Computed values

Crystal, Space group, Method, Density [g/cm³], Energy above competing phases [meV/atom], Cohesive energy [eV/atom], States at Fermi level [per eV per atom]
Mg17CdAl11, Cm, DFT (r2SCAN), 2.37, 4, 2.42, 0.30